Calculated properties

crystal & case & functional & remark & standard deviation of the whole ESR pattern from In, Ga and H hyperfine splittings [mT] & standard deviation of the whole ESR pattern from In, Ga and H hyperfine splittings (without the nucleus that adds most) [mT] & participation ratio of the spin (as a share of a cell of about 180 atoms) \\
\hline
amorphous oxide of In and Ga in the atomic ratio 1:2 & O vacancy (charge +1; the missing O was bonded to 1 In and 3 Ga; nearest metals Ga at 2.1 Å, In at 2.1 Å, Ga at 2.2 Å, Ga at 2.4 Å and Ga at 3.2 Å) & r²SCAN & not checked against measurements; a learned potential made the glass; it may ionize in a larger cell; this form is never the stable one in HSE06 & 431.0 & 20.0 & 0.039 \\